DFT results

Calculations on CuGaCl4 [P-42c] with r2SCAN yield a net moment of 0.00 μB/atom.